Cs$_4$La$_3$BiS$_8$ (R$\bar{3}$m, rhombohedral)
functional: r²SCAN shifted to the HSE06 gap+SOC
n$_∞$: 2.28
high-frequency relative permittivity: 5.21
589 nm refractive index: 2.44
birefringence in the long-wavelength limit: 0.119
double refraction for 589 nm light: 0.165
Abbe coefficient: 9.0

K$_4$MnF$_6$ (R$\bar{3}$c, rhombohedral)
functional: r²SCAN+U shifted to the HSE06 gap
ordinary refractive index at 589 nm: 1.43
refractive index at 589 nm for light polarized along c: 1.44

Ti$_3$Ni$_4$Zn (R$\bar{3}$m, rhombohedral)
functional: r2SCAN
wavelength of the reflectance dip: 650 nm
minimum reflectance of the dip: 41 %

Mn$_2$TaAl (Fm$\bar{3}$m, cubic)
functional: r2SCAN
mean Bader atomic volume of manganese: 14.8 Å³
mean Bader atomic volume of tantalum: 17.0 Å³
mean Bader atomic volume of aluminum: 11.4 Å³

Cs$_3$InGa$_8$ (I$\bar{4}$m2, tetragonal)
functional: r2SCAN
conduction-band effective mass: 0.27 m₀

SrMnAsF (P4/nmm, tetragonal)
functional: r2SCAN
magnetization M: 0.0 Bohr magnetons per atom

LaTc4Ge2 (Cmmm)
functional: r2SCAN
interband part of Im ε(ω) at a photon energy of 3 eV: 32
interband part of Im ε(ω) at a photon energy of 5 eV: 13

ZnSi$_{23}$ (Pm$\bar{3}$n, cubic)
functional: r2SCAN
Pugh's ratio B/G: 1.61
speed of longitudinal sound waves: 8.21 km s⁻¹
S-wave velocity V$_S$: 4.78 km s⁻¹
Debye sound velocity v$_D$: 5.31 km s⁻¹
Debye temperature: 563 K
glass limit of κ$_{lat}$: 1.3 W/m-K

YCuOS (Pmmn, orthorhombic)
functional: r2SCAN
average volume per atom: 17 Å³ per atom

MgIn$_6$Sn$_2$ (P$\bar{3}$m1, trigonal)
functional: HSE06
computed electronic band gap: 0.0 eV

C6H4Cl2N2Ni (Pnma)
functional: HSE06
computed electronic band gap: 3.6 eV

La$_5$PdTe$_2$ (Pbam, orthorhombic)
functional: r²SCAN+rVV10
N(E$_F$): 1.20 per eV per atom

MgHfO$_3$ (Cmcm, orthorhombic)
functional: r²SCAN+SOC
VB spin splitting: 0.00 meV
linear-in-k valence-band spin-splitting parameter: 0.00 eV Å
conduction-electron spin splitting: 0.00 meV
coefficient α of the linear-in-k spin splitting in the conduction band: 0.00 eV Å

NH$_4$Sb$_4$F$_{13}$ (I$\bar{4}$, tetragonal)
functional: r2SCAN
computed minimum vertical band gap in the presence of SOC: 5.38 eV

Sc$_5$HfAl$_4$ (P4/mmm, tetragonal)
functional: r2SCAN
computed band gap with SOC: 0.00 eV

MnFe3Ga (P21/m)
functional: r2SCAN
Mn local moment: 3.38 Bohr magnetons
Ga local moment: -0.12 Bohr magnetons

Zr$_2$GaP (P2$_1$/m, monoclinic)
functional: r2SCAN
Re(ε) at 633 nm: 1.4
dielectric loss factor ε″ at 633 nm wavelength: 20

Cs$_2$Zn(CO$_3$)$_2$ (R$\bar{3}$m, rhombohedral)
functional: r²SCAN+SOC
VB spin splitting: 0.00 meV
linear-in-k valence-band spin-splitting parameter: 0.00 eV Å
conduction-electron spin splitting: 0.00 meV
coefficient α of the linear-in-k spin splitting in the conduction band: 0.00 eV Å

Li$_2$SrPaCl$_8$ (Cmmm, orthorhombic)
functional: r²SCAN+rVV10
average volume per atom: 27 Å³ per atom

BaPd$_2$Sb (Pmmn, orthorhombic)
functional: r²SCAN+rVV10
orbital-resolved DOS at E$_F$ for Ba 5d (eV⁻¹ per Ba atom): 0.44
orbital-resolved DOS at E$_F$ for Pd 4d (eV⁻¹ per Pd atom): 0.28
orbital-resolved DOS at E$_F$ for Sb 5s (eV⁻¹ per Sb atom): 0.025
orbital-resolved DOS at E$_F$ for Sb 5p (eV⁻¹ per Sb atom): 0.50

TaTe$_3$ (P2$_1$/m, monoclinic)
functional: r²SCAN+rVV10
DOS at E$_F$ with SOC: 0.28 per eV per atom

Ca2NiAl3 (P63/mmc)
functional: r2SCAN
bulk resistivity times mean free path along the axis where the product is largest: 27.8 ×10⁻¹⁶ Ω m²

Y$_3$Ag$_2$In (P4/mmm, tetragonal)
functional: r2SCAN
modulus of rigidity: 30.5 GPa
E: 79.8 GPa
Poisson's coefficient ν: 0.31
calculated density: 6.68 g/cm3
hydrostatic bulk modulus: 69.1 GPa
universal anisotropy: 0.51

W$_2$Zn$_9$Ga$_3$ (P$\bar{3}$m1, trigonal)
functional: r2SCAN
interband part of Im ε(ω) at a photon energy of 3 eV: 20
interband part of Im ε(ω) at a photon energy of 5 eV: 15